Computed values

Calculations on the reaction SiH4* → SiH3* + H* on Ru(0001) precovered with 11.8 F per nm² (1.02 nm² cell) with harmonic transition-state theory on rev-vdW-DF2 (remark: this method missed its lab check on clean surfaces' barriers; the barrier may be too high, as the path starts above the reactants' lowest state; the layer rearranges into a higher form than its reference, and a lower one may exist; a lower path, on which other bonds change too, may exist; the barrier may be too low, as DFT didn't follow the whole path; any barrier to entering the layer is left out) yield a decadic logarithm of the reactive sticking coefficient at 300 °C in the absence of blocking by the layer of -2.4.